Calculated properties

Sc16NiCa7Se32 (C2/m, monoclinic)
functional: r²SCAN
density: 4.25 g/cm³
energy above competing phases: 31 meV/atom
cohesive energy: 4.91 eV/atom

BiSn8Be8As12P3 (C2, monoclinic), (011) slab
functional: r²SCAN
surface energy: 0.83 J/m2

1T-NiLi2O2, (0001) slab
functional: r2SCAN+U
surface energy: 0.51 J/m2

Ra3CaO4 (C2/m)
functional: r²SCAN
bulk modulus: 66 GPa

BiAgNa (P-6m2, hexagonal)
functional: r²SCAN
energy of formation: -0.22 eV/atom

Eu5Pt2 (C2/c)
functional: r²SCAN
volume: 30.9 Å³/atom

Zr3As (P4_2/n, tetragonal), (231) slab
functional: r2SCAN+rVV10
surface energy: 2.01 J/m2

Ag18Bi5WSe18 (P1)
functional: r2SCAN+rVV10
density: 7.75 g/cm³
cohesive energy: 3.16 eV/atom

CaHf(BO3)2 (R-3)
functional: PBE0
net moment: 0.00 μB/atom

Hf3C2N (P-3m1, trigonal), interstitial Mg atom
functional: r²SCAN
binding energy of one added Mg atom: -8.55 eV
voltage for one added Mg atom: -4.27 V
volume that one added Mg atom takes up: 18.9 Å³
change of the cell's net moment with one Mg atom added: 0.00 μB

CsCl-type OsHf, (210) slab
functional: r²SCAN
surface energy: 3.10 J/m2

Nb20Si12C (P-31m), no spin
functional: r²SCAN
energy of formation: -0.70 eV/atom